DFT results

Crystal	Case	Functional	Remark	Result
PdSn4/4H-SiC (000-1) interface	-	r²SCAN with HSE06 band edges	this method failed its lab check	electron barrier 2.42 eV; hole barrier 0.72 eV
monolayer ZrS2 contacted by VTe2	-	r²SCAN+rVV10	-	unrelaxed work of separation 0.289 J/m²; spacing 3.37 Å; work function of the contact 4.828 eV; change of vacuum level on adding the sheet 0.505 eV
Fm-3m Pb(100) on P63/mmc BN(0001)	-	r²SCAN+rVV10 with HSE06 band edges	this method failed a lab check: a barrier's change between two metals on one substrate	electron barrier 2.35 eV; hole barrier 3.17 eV
crystalline W3VN4 electrode on a-HfO2, with 2 O/nm² at the interface	-	r²SCAN with HSE06 band edges	a learned potential made the glass; doubtful	hole barrier 3.816 eV
LaYO3/Ca0.5Pb0.5ZrO3 on BaSnO3(001)	-	a dielectric-dependent hybrid + SOC	-	hole barrier from the first layer into the second -0.891 eV; calculated first layer's gap 6.851 eV; calculated second layer's gap 4.360 eV
S in place of Si at the interface of NiSi(212) on Si(001)	0.56×10¹⁴ per cm²	r²SCAN	an idealized interface; this method failed its lab check	shift of the electron barrier (doped less clean) -0.09 eV
Pm-3m ErMg(110) on R-3m Bi2Te2Se(0001)	-	r²SCAN+rVV10	this method failed a lab check: work of separation	work of separation 1.56 J/m²
YSe/4H-SiC (0001) interface	-	r²SCAN with HSE06 band edges	this method failed its lab check	electron barrier 0.94 eV; hole barrier 2.20 eV
Mo on GaN(000-1)	-	r²SCAN	-	interface energy 1.74 J/m²
FeB4/β-Ga2O3 (100) interface	-	r²SCAN with HSE06 band edges	this method failed its lab check	electron barrier 0.26 eV; hole barrier 3.92 eV
4H-SiC with an a-Sc0.6La0.4O1.5 overlayer	-	r²SCAN with hybrid band edges	a learned potential made the glass; this method failed a lab check: barrier for electrons	electron barrier 0.667 eV
I-42m Cu2CdGeTe4 (001) grown on Pnma BaCeO3 (010)	-	r²SCAN+rVV10 with HSE06 band edges	-	valence offset (film less substrate) 1.56 eV; conduction offset (film less substrate) -1.81 eV
P63/mmc Nb2AlC (0001)/P4/nmm WO3 (001)	-	r²SCAN+rVV10	this method failed a lab check: work of separation	work of separation 2.78 J/m²
Fd-3m Bi2Sn2O7 (110) grown on P3121 Te (10-10)	-	r²SCAN+rVV10 with HSE06 band edges	-	valence offset (film less substrate) -2.21 eV
I-42d AgGaS2 (101) grown on C2/c Li3TaO4 (001)	-	r²SCAN+rVV10 with HSE06 band edges	-	valence offset (film less substrate) 2.74 eV; conduction offset (film less substrate) -1.14 eV
Fd-3m MgAl2O4 (100)/Fm-3m TiN (100)	-	r²SCAN+rVV10	an idealized interface; this method failed its lab check	inverse interface capacitance with relaxed ions 0.6 m²/F; added equivalent oxide thickness with relaxed ions 0.2 Å